DFT results

Within BLYP, a Ru_Hf (q = 0) center in NiRuHfSi₂ (I4̄m2) (simulation box of 25 atoms) is found to have a mean density of states in a window of roughly ±0.4 eV centred on EF of 0.520 states/eV per atom.
Within PBEsol, the ZnMg₂Si(010) surface (Amm2) (t_film = 9.7 Å) (remark: doubtful) is found to have a mean density of states in a window of roughly ±0.2 eV centred on EF of 0.314 states/eV per atom.
Within MS-PBEl, the (11-20) surface of SrBeSbH (P3m1) (12.6 Å film) is found to have an IP of 4.2 eV.
Within HSE06, a v_V (q = 0) center in MnCrV₂ (Fm3̄m) (relative to the pure elements, supercell of 32 atoms) (remark: doubtful: it includes the strain energy of another functional's geometry) is found to have an energy of formation of 5.0 eV.
Within optB88-vdW, a neutral Rh-on-Pt antisite in YRhPt (Imma) (36-atom cell, from the pure elements) (remark: doubtful: it includes the strain energy of another functional's geometry) is found to have an energy of formation of 0.5 eV.
the K2NiF4-type dicalcium silicate(100) surface (t_film = 5.3 Å) was studied in HSE06, where its surface formation energy equals 1.3 J/m2.
A (110)-oriented film of ZnCoMn₂ (with a thickness of about 8 Å) was studied in PBEsol (remark: doubtful), where its a-axis length equals 4.018 Å, its lattice parameter b equals 5.682 Å, its average nearest-neighbor distance equals 2.396 Å and its z_max − z_min of the atomic positions equals 7.288 Å.
Within MACE-MPA-0 (machine-learned potential), BiSr₄SbO (Cmcm) is found to have an E_form of -1.6 eV/atom.
A Pt_Pd center (next to 3 La and 6 Zn) in Zn₄Pd₄La₃ (C2/m) (1 in every 12 substituted) was studied in vdW-DF-cx, where its mean density of states in a window of roughly ±0.4 eV centred on EF equals 0.548 states/eV per atom.
AlCo₈NbTi₂ (Fmmm) was studied in SevenNet-0 (machine-learned potential), where its volume equals 12 A^3/atom.
A V_Y (q = 0) center in Ga₄Fe₄Y₃ (I4̄2m) (simulation box of 33 atoms) was studied in PBEsol+DMFT, where its largest persistent d-electron local moment in the paramagnet equals 1.202 μ_B and its instantaneous d-shell moment (maximum over sites) equals 2.100 μ_B.
A (001)-oriented film of PtBa₄P (approximately 10 Å thick, indexed in the ordered unit cell, with Pd on the outermost Pt sites) was studied in HSEsol, where its work function equals 2.3 eV.
Within r2SCAN, a Ga_Pt center (8-fold site) in Pd₂Pt₆Ca₂P (Cm) (1 in every 18 substituted) is found to have an a-axis length of 5.307 Å, a lattice parameter b of 17.51 Å, a c-axis length of 4.247 Å, an average distance from the dopant site to its 8 nearest neighbors of 2.616 Å and a relative change in volume per atom of -0.288 %.
Within HSE03+SOC, the Cr₂WTa(110) surface (Fm3̄m) (t_film = 6.4 Å) is found to have a calculated band gap of 0.0 eV.
Within r2SCAN, the Al₄Co₂Ir(0001) surface (R3̄m) (t_film = 19.4 Å) is found to have a mean density of states in a window of roughly ±0.2 eV centred on EF of 0.585 states/eV per atom.
A Mn_Fe center in Fe₂UP₂ (I4/mmm) (1 in every 10 substituted) was studied in PBEsol, where its mean density of states in a window of roughly ±0.4 eV centred on EF equals 1.475 states/eV per atom and its spin polarization near the Fermi level equals 7.28 %.